Calculated properties

crystal  system  method  d_min(B–O), q = +3 [Å]  d_min(B–O), q = +2 [Å]  d_min(B–O), q = +1 [Å]
cubic CeO₂  B interstitial  DD-RSH-CAM  1.35  1.35  1.34